DFT results

Task: estimate the r2SCAN, with a whole hole result for Ge5Mn6SiTa3Ti3 (Amm2, orthorhombic) (element: Si, hole: whole).
Answer: absorption cross-section at the first Si K-edge peak with a full core hole 0.202 Mb